Simulation summary

formula, symmetry, case, method, result
bixbyite In2O3, Ia-3, "Rh on In's site, charge +1, spin 1/2, on the In site with 6 O at a mean 2.18 Å, about Ci symmetry", DD-PBE0 on HSE06 geometries, total indium spin population 0.01 electrons; total oxygen spin population 0.23 electrons; total rhodium spin population 0.76 electrons
wurtzite zinc monoxide, P63mc, "In_Zn-N_O complex, spin-1/2 center with charge +1 and roughly C1 symmetry", r2SCAN on HSE06 geometries, total indium spin population 0.00 electrons; total nitrogen spin population 0.59 electrons; total oxygen spin population 0.28 electrons; total zinc spin population 0.14 electrons